Calculated properties

CdZnO2 (Pna21) was studied in r2SCAN meta-GGA, where its highest mode slope equals 6.2 cm-1/GPa, its highest mode Gruneisen parameter equals 1.48, its least Gruneisen parameter of modes from 50 cm-1 equals -3.0 and its bulk modulus equals 127 GPa. Ti5Al2C3 MAX phase was studied in r2SCAN meta-GGA, where its highest mode slope equals 3.8 cm-1/GPa, its highest mode Gruneisen parameter equals 0.90, its least Gruneisen parameter of modes from 50 cm-1 equals 0.9 and its bulk modulus equals 158 GPa. K2CdAu4S4 (potassium cadmium gold sulfide) (Ibam) was studied in r2SCAN meta-GGA, where its highest mode slope equals 5.5 cm-1/GPa, its highest mode Gruneisen parameter equals 0.49, its least Gruneisen parameter of modes from 50 cm-1 equals -0.3 and its bulk modulus equals 31 GPa. Within r²SCAN+rVV10, As4Se2S3 (C2/c) is found to have a highest mode slope of -0.3 cm-1/GPa, a highest mode Gruneisen parameter of -0.02, a least Gruneisen parameter of modes from 50 cm-1 of -0.1 and a bulk modulus of 19 GPa. Within r2SCAN meta-GGA, intermetallic Mg3Ta2Al18 (Fd-3m) is found to have a highest mode slope of 6.9 cm-1/GPa, a highest mode Gruneisen parameter of 1.53, a least Gruneisen parameter of modes from 50 cm-1 of 0.3 and a bulk modulus of 93 GPa. orthorhombic ZnSiN2 (Pna2_1) was studied in r2SCAN meta-GGA, where its highest mode slope equals 4.4 cm-1/GPa, its highest mode Gruneisen parameter equals 0.99, its least Gruneisen parameter of modes from 50 cm-1 equals 0.3 and its bulk modulus equals 214 GPa. Within r2SCAN meta-GGA, EuFe4P12 (Im-3) is found to have a highest mode slope of 4.4 cm-1/GPa, a highest mode Gruneisen parameter of 1.63, a least Gruneisen parameter of modes from 50 cm-1 of 0.33 and a bulk modulus of 157 GPa. CaLu2O4 (calcium lutetium oxide) (Cmcm) was studied in r2SCAN meta-GGA, where its highest mode slope equals 5.5 cm-1/GPa, its highest mode Gruneisen parameter equals 1.24, its least Gruneisen parameter of modes from 50 cm-1 equals 0.0 and its bulk modulus equals 142 GPa.